[r2SCAN meta-GGA] HfPdGe in P63mc: formation energy from the elements = -0.78 eV/atom
[r2SCAN meta-GGA] rhombohedral Cd1 Ga1 P1 Se1 in No. 160: formation energy from the elements = -0.55 eV/atom
[r2SCAN+rVV10] orthorhombic Ge5 Si1 Sn4 in No. 44: formation energy from the elements = 0.07 eV/atom
[HSE06 hybrid DFT] monoclinic Ta-Nb-Al compound Ta3NbAl4 in No. 6: formation energy from the elements = -0.28 eV/atom
[TM] hexagonal bismuth copper oxide BiCuO2 in No. 194: formation energy from the elements = -0.83 eV/atom
[DFT (PBEsol)] SrPdO3 in P6322: formation energy from the elements = -1.54 eV/atom
[MACE-MPA-0 (machine-learned potential)] rhombohedral cadmium zinc sulfide Cd3ZnS4 in No. 160: formation energy from the elements = -0.67 eV/atom
[optB86b-vdW] HgPb3Sn2Te6 in C2/m (remark: doubtful: it includes the strain energy of another functional's geometry): formation energy from the elements = -0.29 eV/atom
[HSE06 hybrid DFT] TiZrVSe6 in R3 (remark: doubtful: it includes the strain energy of another functional's geometry): formation energy from the elements = -1.20 eV/atom
[DFT-LDA] rhombohedral zirconium oxide Zr3O in No. 167 (remark: doubtful: it includes the strain energy of another functional's geometry): formation energy from the elements = -1.60 eV/atom
[PET-OMat-S (machine-learned potential)] Zr3MoAu2 in P4/mmm: formation energy from the elements = -0.40 eV/atom
[PET-OMat-S (machine-learned potential)] tetragonal Ti-In-Al compound Ti2InAl in No. 123: formation energy from the elements = -0.29 eV/atom
[MACE-MPA-0 (machine-learned potential)] Sr2SnO4 in Cmce: formation energy from the elements = -2.54 eV/atom
[r2SCAN meta-GGA] tetragonal Zn-Ni-Ga compound ZnNi2Ga in No. 123: formation energy from the elements = -0.32 eV/atom
[HSE06 hybrid DFT] tetragonal Ti-Ir-Zn compound Ti4IrZn in No. 123: formation energy from the elements = -0.52 eV/atom
[r2SCAN meta-GGA] tetragonal Mn-Ga compound MnGa2 in No. 123: formation energy from the elements = -0.16 eV/atom